Computed values

| Formula | Symmetry | Case | Functional | Remark | Result |
|---|---|---|---|---|---|
| cubic O3Y2 | Ia-3, #206 | Se incorporated on the O sublattice | G0W0@r2SCAN + r2SCAN relaxation energies | an unsure finite-size correction; the host's gap may be too narrow; not converged with the cell's size; not checked against measurements | transition level ε(2+/4+) measured from the VBM 1.12 eV |
| ligand exchange [NbO(OH)4(H2O)]⁻ + H⁺ + Cl⁻ → [NbOCl(OH)3(H2O)]⁻ + H2O in water | - | - | ωB97M-V/SMD//B3LYP-D4 with 12 explicit outer waters plus a DLPNO-CCSD(T) correction found without them | not checked against measurements, and ωB97M-V/SMD's mean absolute error on binding constants is 1.8 log units | log_10 K (25 °C) 5.2 |
| A-La2O3 | - | H incorporated on the O sublattice, Wyckoff 1a site with 6 La + 6 O neighbours, mean distance 2.94 Å, chemical potentials set to the elemental phases | HSE06 | a lower state may be missing; not checked against measurements | E_form (EF at midgap) 3.36 eV; most stable charge state with the Fermi level at midgap 1 e; defect formation energy ΔHD,q (q = +1, EF = EV) 0.72 eV |
| wz-Al0.75Sc0.25N with Hf and compensating vacancies on 12.5% and 4.17% of the cation lattice sites, respectively | - | cell and ions relaxed to zero stress, single Al28Sc12Hf6N48 SQS cell | r2SCAN+rVV10 | - | crystallographic density 4.526 g cm⁻³; effective polar phonon frequency perpendicular to c 595 cm-1; effective polar-mode frequency along the c-axis 412 cm-1 |